| formula | system | theory | remark | adsorption energy before reaction (negative if bound) [eV] | energy of reaction, from isolated reactants to product [eV] |
|---|---|---|---|---|---|
| clean Si(001)-(2×1) surface | reaction SiF4(g) → SiF3* + F* (dissociative adsorption; the two halves go to the two atoms of one dimer) at whichever two nearby dimer atoms give the lowest path (bare Si and bare Si), 2.36 nm² supercell | HSE06-D3(BJ)//r2SCAN+rVV10 | not checked against measurements | -0.37 | -1.85 |